Computed values

[GGA-PBEsol] intermetallic Fe2AgIn3 (P4/mmm) (remark: without LO-TO splitting): ω_max(Γ) = 209 cm⁻¹
[GGA-PBEsol] α-Mg2V2O7, under uniaxial strain of -1% in the [010] direction (remark: without LO-TO splitting): ω_max(Γ) = 989 cm⁻¹
[PET-OMat-S (machine-learned potential)] Ti2NbMoC3 (titanium niobium molybdenum carbide) (Cm) (remark: without LO-TO splitting): ω_max(Γ) = 689 cm⁻¹
[GGA-PBEsol] intermetallic TaPd2Ni (I4/mmm) (remark: without LO-TO splitting): ω_max(Γ) = 243 cm⁻¹
[SevenNet-l3i5 (machine-learned potential)] Nd2MnIr4As3 (neodymium manganese iridium arsenide) (P-4m2) (remark: doubtful: it relaxed to a cell whose proportions differ from the given one's by over 8%; without LO-TO splitting): ω_max(Γ) = 265 cm⁻¹
[PET-OMAD-S (machine-learned potential)] Ca2Ag (I4/mmm) (remark: without LO-TO splitting): ω_max(Γ) = 172 cm⁻¹
[PET-MAD-S 1.6+D3(BJ) (machine-learned potential)] C14H14N4O4 (P-1), at 1 GPa (remark: without LO-TO splitting): ω_max(Γ) = 3227 cm⁻¹
[MACE-MPA-0 (machine-learned potential)] intermetallic Mg5Ir6Al (Immm) (remark: without LO-TO splitting): ω_max(Γ) = 316 cm⁻¹